Calculated properties

CsCuO (space group #139) by PBEsol, harmonic => lowest optical phonon at Γ (negative if imaginary) by PBEsol 39 cm⁻¹, highest phonon at Γ without the LO shift by PBEsol 600 cm⁻¹, lowest phonon among the waves that double the cell (negative if imaginary) by PBEsol 18 cm⁻¹, most imaginary phonon (negative, or 0 if there is none) by PBEsol 0 cm⁻¹, top of the phonon spectrum by PBEsol 625 cm⁻¹, mean phonon frequency by PBEsol 206 cm⁻¹
KZr2Ga2Te2 (space group #139) by r²SCAN => bulk modulus 55 GPa
MgGaO(PO4) (space group #12) by r²SCAN => net magnetic moment 0.00 μB/atom
Li2InAlS4 (space group #7) by HSE06 => theoretical least direct gap 4.06 eV
RbK2Pt4Tl3 (space group #65) by r²SCAN => volume 29.2 Å³/atom
YAlB2O6 (space group C2/c) by HSE06 => theoretical band gap 7.83 eV
CrCoSiP (space group #4), spin-restricted by r²SCAN => volume 11.2 Å³/atom
La2Tb3Mg3 (space group #224) by GGA-PBE => volume 30.3 Å³/atom
Rb2NaBiCl6 (space group Fm-3m) by r²SCAN+rVV10 => formation energy -1.87 eV/atom
AgPt3O6 (space group #65) by r²SCAN => volume 11.7 Å³/atom
Rb4BeP2 (space group #166) by r²SCAN => density 2.70 g/cm³, energy above competing phases -72 meV/atom, cohesive energy 2.42 eV/atom
Na3Cu2FeO6 (space group #12) by r²SCAN+U => volume 10.2 Å³/atom